Crystal & Case & Theory & Remark & Mean differential reaction energy over the range from zero to this coverage [eV] \\
\hline
Nb(110) + 4.3 O/nm² (adsorbed on the bare surface) & reaction O(g) → O(surface), 0.92 nm² cell & rev-vdW-DF2//r2SCAN+rVV10 & r2SCAN+rVV10 missed its lab check & -8.05 \\